DFT results

MoS2, sheet, +1% biaxial strain in its plane; GFN1-xTB (tight binding); strain-induced change in total energy 2.088 meV/atom; mean in-plane stress (σxx + σyy)/2 (negative in compression) 1.053 N/m
ordered MoS1.25Se0.75 [P3m1, No. 156], +2% biaxial (0001) strain at constant perpendicular cell length; r2SCAN+D3(BJ); strain-induced change in total energy 12.17 meV/atom; average in-plane stress (σxx + σyy)/2 (tensile > 0) 4.980 GPa
InGa2Al3N6 [Cm], +2.4% biaxial strain in the (010) plane; PBE; strain-induced change in total energy 14.72 meV/atom; average in-plane stress (σxx + σyy)/2 (tensile > 0) 8.255 GPa
Sr4AuInN2 [Amm2, No. 38], +1.2% [100] uniaxial strain; PBEsol; strain-induced change in total energy 0.840 meV/atom; axial stress under uniaxial loading (tensile positive) 1.004 GPa
ordered Mg0.75Cd0.25O [Pm-3m, No. 221], (111) biaxial strain, ε = -0.5%; MACE-MPA-0+D3(BJ) (machine-learned potential); strain-induced change in total energy 0.513 meV/atom; average in-plane stress (σxx + σyy)/2 (tensile > 0) -1.578 GPa
ordered Cd0.5Hg0.5S [P-4m2, No. 115], uniaxially strained by +2% along [110], zero transverse strain; PBEsol; strain-induced change in total energy 1.961 meV/atom; axial stress under uniaxial loading (tensile positive) 1.436 GPa
SrIn2Ag [P4/mmm, No. 123], -1.5% [100] uniaxial strain; PBEsol (remark: doubtful); strain-induced change in total energy 1.019 meV/atom
MnFeCoNi5 [Pmm2, No. 25], (001) biaxial strain, ε = +3.6%; MEAM (force field); strain-induced change in total energy 19.79 meV/atom; average in-plane stress (σxx + σyy)/2 (tensile > 0) 7.342 GPa